DFT results

We ran r²SCAN+SOC on Mo substituting for Hf in Hf2S [P-3m1] (1 in 18) and found that its D(E) averaged from about 0.4 eV below to about 0.4 eV above E_F is 0.396 states/eV per atom. When Pt5Cu7 [P3m1] is calculated with r²SCAN+SOC, the D(E) averaged from about 0.4 eV below to about 0.4 eV above E_F is 0.487 states/eV per atom. When Rh substituting for Co in Ti2IrCo [R-3m] (1 in 8) is calculated with PBEsol, the D(E) averaged from about 0.4 eV below to about 0.4 eV above E_F is 0.887 states/eV per atom, the degree of spin polarisation around E_F is -0.74 %, the net spin magnetization integrated over the cell is 1.096 μB and the maximum local spin moment is 1.231 μB. When a neutral Mg interstitial in Mg3Y3PdCuAl [P3] (27-atom cell) is calculated with HSE12, the D(E) averaged from about 0.4 eV below to about 0.4 eV above E_F is 0.488 states/eV per atom. When substitutional zirconium on the scandium site (next to 10 Al and 3 Cu) in Sc2PdCuAl4 [Amm2] (substitution level 1/8) is calculated with r2SCAN, the D(E) averaged from about 0.4 eV below to about 0.4 eV above E_F is 0.339 states/eV per atom. When CaAu6Si2 [P4/mmm] is calculated with PBEsol, the D(E) averaged from about 0.4 eV below to about 0.4 eV above E_F is 0.305 states/eV per atom. We ran HSE06+D3(BJ) on substitutional chlorine on the tellurium site (site 1 of 2) in ordered SnS1.5Te0.5 [P1] (substitution level 1/4) and found that its D(E) averaged from about 0.4 eV below to about 0.4 eV above E_F is 0.157 states/eV per atom. When a neutral Rh-on-La antisite (9-fold site) in La8RhGe5 [I-4] (28-atom cell) is calculated with BLYP, the D(E) averaged from about 0.4 eV below to about 0.4 eV above E_F is 0.677 states/eV per atom. When a neutral Mn-on-Pd antisite (site 5 of 5) in Mn3Pd12Sb [P4/mmm] (32-atom cell) is calculated with PBEsol, the D(E) averaged from about 0.4 eV below to about 0.4 eV above E_F is 0.773 states/eV per atom, the degree of spin polarisation around E_F is 10.81 %, the net spin magnetization integrated over the cell is 31.07 μB and the maximum local spin moment is 3.933 μB. We ran TM on HfTi4C5 [I4/m] and found that its D(E) averaged from about 0.4 eV below to about 0.4 eV above E_F is 0.155 states/eV per atom. When a neutral interstitial nitrogen atom in hollandite KCr4O8 (simulation box of 26 atoms) is calculated with r2SCAN, the D(E) averaged from about 0.4 eV below to about 0.4 eV above E_F is 0.291 states/eV per atom, the degree of spin polarisation around E_F is 98.14 %, the net spin magnetization integrated over the cell is 17 μB and the maximum local spin moment is 2.083 μB. When Sc3Pt2Ag3 [P31m] is calculated with r²SCAN+SOC, the D(E) averaged from about 0.4 eV below to about 0.4 eV above E_F is 0.558 states/eV per atom. When Mg4NbRh5 [P4/mmm] is calculated with HSE12, the D(E) averaged from about 0.4 eV below to about 0.4 eV above E_F is 0.301 states/eV per atom. When Sn substituting for In (site 1 of 3) in Ti6TaIn5 [Cmmm] (10% Sn) is calculated with r2SCAN, the D(E) averaged from about 0.4 eV below to about 0.4 eV above E_F is 0.892 states/eV per atom. When a neutral Mo vacancy (site 1 of 2) in Mo2VSnS8 [P3m1] (36-atom cell) is calculated with r²SCAN+rVV10, the D(E) averaged from about 0.4 eV below to about 0.4 eV above E_F is 0.172 states/eV per atom, the degree of spin polarisation around E_F is -6.18 %, the net spin magnetization integrated over the cell is 3.051 μB and the maximum local spin moment is 1.068 μB. We ran PBEsol on Ti5Co3 [P4/mmm] and found that its D(E) averaged from about 0.4 eV below to about 0.4 eV above E_F is 0.979 states/eV per atom, its degree of spin polarisation around E_F is 0.54 % and its maximum local spin moment is 0.450 μB. When substitutional gallium on the zinc site in antiperovskite Fe3ZnC (substitution level 1/8) is calculated with HSE06 (remark: doubtful: the cells may differ in a second way, such as a distortion that only some of them made, so their differences needn't come from the stated change), the D(E) averaged from about 0.4 eV below to about 0.4 eV above E_F is 0.298 states/eV per atom, the degree of spin polarisation around E_F is -38.76 %, the net spin magnetization integrated over the cell is 67.7 μB and the maximum local spin moment is 3.108 μB. We ran r²SCAN+D3(BJ) on substitutional tantalum on the hafnium site in HfZrTiTe6 [P3m1] (substitution level 1/4) and found that its D(E) averaged from about 0.4 eV below to about 0.4 eV above E_F is 0.381 states/eV per atom. When substitutional titanium on the hafnium site in HfPtNiZn [F-43m] (dopant: Ti, 12.5%) is calculated with TM, the D(E) averaged from about 0.4 eV below to about 0.4 eV above E_F is 0.623 states/eV per atom. We ran HSEsol on a neutral missing magnesium atom in MgAu4CuAl2 [R-3m] (simulation box of 32 atoms) and found that its D(E) averaged from about 0.4 eV below to about 0.4 eV above E_F is 0.242 states/eV per atom. When In6GaSb7 [C2/m] is calculated with r²SCAN+D4, the D(E) averaged from about 0.4 eV below to about 0.4 eV above E_F is 0.550 states/eV per atom. When Ba2IrAgC [P4/mmm] is calculated with r²SCAN+rVV10, the D(E) averaged from about 0.4 eV below to about 0.4 eV above E_F is 0.428 states/eV per atom. When Ta7Cr6 [R-3m] is calculated with r²SCAN+rVV10, the D(E) averaged from about 0.4 eV below to about 0.4 eV above E_F is 0.753 states/eV per atom. We ran SCAN+rVV10 on substitutional barium on the strontium site (next to 6 Au and 12 Pd) in Sr2Pd5Au5 [Pmmm] (substitution level 1/4) and found that its D(E) averaged from about 0.4 eV below to about 0.4 eV above E_F is 0.465 states/eV per atom.